Calculated properties

With transition-state theory on PBEsol, we obtain for a lone In ad-atom on Rh(110) (remark: the same calculation in r2SCAN+rVV10 missed its lab check on barriers) a k_hop,2 per path, second-easiest direction (T = 25 °C) of 1.5e-06 s⁻¹, a k_hop,2 per path, second-easiest direction (T = 100 °C) of 0.0072 s⁻¹, a k_hop,2 per path, second-easiest direction (T = 250 °C) of 110 s⁻¹ and a k_hop,2 per path, second-easiest direction (T = 400 °C) of 24000 s⁻¹. With transition-state theory on r²SCAN+rVV10, we obtain for a lone O ad-atom on Cu(110) (remark: this method missed its lab check on barriers) a k_hop,2 per path, second-easiest direction (T = 25 °C) of 21000 s⁻¹, a k_hop,2 per path, second-easiest direction (T = 100 °C) of 800000 s⁻¹, a k_hop,2 per path, second-easiest direction (T = 250 °C) of 5e+07 s⁻¹ and a k_hop,2 per path, second-easiest direction (T = 400 °C) of 4.8e+08 s⁻¹. With transition-state theory on r²SCAN+rVV10, we obtain for a Si monomer on bare InAs(110) (remark: this method missed its lab check on barriers; a lower site may have been missed; the adatom is metastable, as it's lower once it enters or rearranges the surface) a k_hop,2 per path, second-easiest direction (T = 25 °C) of 0.00011 s⁻¹, a k_hop,2 per path, second-easiest direction (T = 100 °C) of 0.30 s⁻¹, a k_hop,2 per path, second-easiest direction (T = 250 °C) of 2500 s⁻¹ and a k_hop,2 per path, second-easiest direction (T = 400 °C) of 380000 s⁻¹.